- clean Al(111), ordered monolayer of the phosphonic acid C6H7O3P (R-PO(OH)2 → RPO3H* + ½ H2, R = phenyl), grafting density 3.63 molecules/nm², 1 per simulation cell: r2SCAN+rVV10 on rev-vdW-DF2 geometries (remark: not checked against measurements) work function of the uncoated surface 4.17 eV
- clean Cu(100), ordered monolayer of the phosphonic acid C12H24F3O3P (R-PO(OH)2 → RPO3H* + ½ H2, R = 12,12,12-trifluorododecyl), grafting density 4.51 molecules/nm², 2 per simulation cell: optB88-vdW on rev-vdW-DF2 geometries (remark: not checked against measurements; noisy by about 0.05 eV) work function of the uncoated surface 4.85 eV
- clean Ir(111), ordered monolayer of the sulfonic acid C12H26O3S (R-SO3H → RSO3* + ½ H2, R = dodecyl), grafting density 4.49 molecules/nm², 2 per simulation cell: rev-vdW-DF2 (remark: not checked against measurements) work function of the uncoated surface 5.78 eV
- clean RuO2(110) surface, ordered monolayer of the amine C8H19N (R-NH2 → RNH2*, R = octyl), grafting density 5.1 molecules/nm², 2 per simulation cell: BEEF-vdW on rev-vdW-DF2 geometries (remark: not checked against measurements; r2SCAN+rVV10's magnetism here may be an artefact) work function of the uncoated surface 5.78 eV